First-principles data

monoclinic ordered Ca₂Sn₀.₅Ge₀.₅S₃ [C2/m]; SevenNet-l3i5 (machine-learned potential) (remark: without LO-TO splitting); highest phonon wavenumber at q = 0 (without LO–TO splitting) 241 1/cm
tetragonal Cr₂CoGe [P4/mmm]; HSE06 (remark: without LO-TO splitting); highest phonon wavenumber at q = 0 (without LO–TO splitting) 335 1/cm
tetragonal CaTiO₃ [I4/mcm], under uniaxial strain of +0.75% in the [110] direction; MACE-MPA-0 (machine-learned potential) (remark: without LO-TO splitting); highest phonon wavenumber at q = 0 (without LO–TO splitting) 814 1/cm
Pd5S [C2/m]; HSE06 (remark: without LO-TO splitting); highest phonon wavenumber at q = 0 (without LO–TO splitting) 381 1/cm